DFT results

TaNbW2Co12 in P3m1, #156 / DFT (PBEsol) / mean density of states in a window of roughly ±0.4 eV centred on E_F: 0.909 states/eV per atom
SrPt4B in P6/mmm, #191, Va(Pt)× (13-fold site), 36-atom cell / hybrid DFT (HSE06) / mean density of states in a window of roughly ±0.4 eV centred on E_F: 0.325 states/eV per atom
CaIrSn(10-10) surface in P-62m, #189, 12.4 Å film / DFT (r2SCAN) / γ_surf: 1.2 J/m^2
H2FePO5 in C2/c, #15, N(O) (next to 2 H), 3.33% N / hybrid DFT (HSE06) (remark: not the ground state) / calculated maximum gap around the Fermi energy: 1.559 eV / calculated energy gap between occupied and unoccupied states: 1.559 eV / cell spin magnetic moment: 29 μ_B / maximum spin magnetic moment on a single atom: 4.180 μ_B
SrPtCuAl5 in Imm2, (010) surface, 7.3 Å film / hybrid DFT (HSE06) / E_vac − E_F: 3.9 eV
IrNi6Cu in P4/mmm, #123, Pt(Ni) (next to 4 Ir and 8 Ni), 1 in 24 / DFT (PBEsol) / mean density of states in a window of roughly ±0.4 eV centred on E_F: 1.472 states/eV per atom / spin polarization ratio near the Fermi energy: -23.81 % / maximum spin magnetic moment on a single atom: 0.535 μ_B
WPt12Cu3 in P4/mmm, Ni substituting for Pt (site 5 of 5), 8.33% Ni / AM05 / mean density of states in a window of roughly ±0.4 eV centred on E_F: 0.923 states/eV per atom / spin polarization ratio near the Fermi energy: -4.07 % / cell spin magnetic moment: 0.595 μ_B / maximum spin magnetic moment on a single atom: 0.339 μ_B
Au3Ag2In in P2/m / DFT (r2SCAN) / mean density of states in a window of roughly ±0.4 eV centred on E_F: 0.280 states/eV per atom
Ti7Sn4(10-11) surface in R-3m, #166, 4.8 Å film / DFT (r2SCAN) / mean density of states in a window of roughly ±0.2 eV centred on E_F: 0.869 states/eV per atom
SnGeSeTe in R3m, #160 / hybrid DFT (HSE06) / calculated electronic band gap: 0.4 eV
Zr4TaN4(001) surface in I4/m, #87, 4.6 Å film / hybrid DFT (HSE06) / mean density of states in a window of roughly ±0.2 eV centred on E_F: 0.354 states/eV per atom
V2CSn MAX phase in P63/mmc, (11-20) surface, 6.2 Å film / r2SCAN+D3(BJ)-ATM+SOC / mean density of states in a window of roughly ±0.2 eV centred on E_F: 0.805 states/eV per atom
MoReS2Se2 in Pm, #6, sheet, 2 layers / DFT-LDA / E_vac − E_F: 4.5 eV
Pt4Cu in R-3m / MEAM (force field) / average volume per atom: 15 Å³ per atom
La2AgCu(100) surface in Pmn2_1, #31, 4.7 Å film / BEEF-vdW (remark: doubtful: it includes the strain energy of another functional's geometry) / γ_surf: 0.9 J/m^2
Ca2La3Sn3 in P63/mcm, neutral Sn vacancy, 32-atom cell, from the pure elements / PET-OMAD-S (machine-learned potential) / formation energy E_f: 2.7 eV